Simulation summary

1. ferroelectric o-phase (Pca21) Hf0.5Zr0.5O2 (001) layer between two grounded Ti-terminated TiN (111) contacts, 8 cation planes thick, ordered alloy, rock-salt TiN strained to fit the film, abrupt single-domain model, polarization counted from cubic fluorite, with Mo in place of the metal of the electrode's first plane at its top interface, at the bottom electrode: spin-polarized r2SCAN+rVV10 on geometries relaxed without spin (remark: the same calculation in r2SCAN+rVV10 missed its lab check; includes any change in the interface's bonding) change in the electron barrier on polarization switching (pointing away from the electrode minus toward it) 0.57 eV